Compound; System; Theory; Remark; Result
reaction AlH2(hfac)* → AlH(hfac)* + H* on Ru(0001); hfac: hexafluoroacetylacetonate; RPBE//rev-vdW-DF2; this method puts whole depositions too far uphill; reaction energy with each species adsorbed separately -0.21 eV
CCHCHCC* → CHCHCC* + C* on Al/Co-terminated CoAl(110); -; rev-vdW-DF2; not checked against measurements; reaction energy with each species adsorbed separately 0.69 eV
bare Mo(110) surface; "reaction [C4H4N]* + MoO2Cl2 → Cl* + [C4H4N]MoO2Cl* at a full inhibitor layer of pyrrole (bound by pyrrole → C4H4N* + ½ H2; 4.6 per nm²), slab cell with a surface area of 1.54 nm²"; r²SCAN+rVV10; not checked against measurements; reaction energy to the adsorbed products, relative to the separated reactants -0.60 eV
amorphous SiO2 with 4.1 OH per nm²; "reaction [C2H2N3]* + HfCp(NMe2)3 → NMe2* + [C2H2N3]Hf(C5H5)(NMe2)2 (HfCp(NMe2)3 = (cyclopentadienyl)tris(dimethylamido)hafnium) at a full inhibitor layer of 1,2,4-triazole (bound by triazole + OH* → C2H2N3* + H2O; 3.4 per nm²), 1.45 nm² cell"; rev-vdW-DF2//r²SCAN+rVV10; "not checked against measurements; one patch of a glass that a learned potential made; the separated products may be too high; the slab has a lower form"; net reaction energy with reactants and products at infinite separation -0.70 eV